First-principles data

[RPBE//rev-vdW-DF2] reaction chd* → cyclo[CH2CHCHCHCHCH]* + H* on Ir(111) precovered with 2.5 Me-amd per nm², 1.61 nm² cell, Me-amd: N,N'-dimethylacetamidinate, chd: 1,3-cyclohexadiene (remark: the reactant is unbound in this method, so this means little): forward activation barrier from the adsorbed reactant = 0.93 eV
[optB88-vdW//rev-vdW-DF2] reaction Ru(Me-amd)2(CO)2* → Ru(CH3NC(CH3)NCH2)(Me-amd)(CO)2* + H* on Ru(10-15) precovered with 5.9 CO per nm², 1.69 nm² cell, Me-amd: N,N'-dimethylacetamidinate (remark: the same calculation in rev-vdW-DF2 missed its lab check on clean surfaces' barriers): forward activation barrier from the adsorbed reactant = 0.86 eV